Computed values

crystal	symmetry	theory	remark	ΔH_mix relative to SnSe (Fm3̄m) and MgSe (Fm3̄m) [meV per atom]
Sn₃MgSe₄	Pm3̄m, no. 221	WC	doubtful: the cell and its end members may not have kept one structure	54.23
Mg3SnSe4	Pm-3m	WC	doubtful: the cell and its end members may not have kept one structure	69.39